Computed values

Ca$_{8}$Cu$_{7}$F$_{32}$Sr (space group #47) by r2SCAN+U (remark: the magnetic order is undecided) => magnetic moment per atom 0.02 Bohr magnetons per atom
Bi$_{2}$Cs$_{2}$InLi (space group #115) by r2SCAN+rVV10 => magnetic moment per atom 0.00 Bohr magnetons per atom
InMgS$_{4}$Sc (space group #115) by r2SCAN+rVV10 => magnetic moment per atom 0.00 Bohr magnetons per atom
CsN$_{12}$Ti$_{9}$ (space group #12) by r2SCAN+rVV10 => magnetic moment per atom 0.00 Bohr magnetons per atom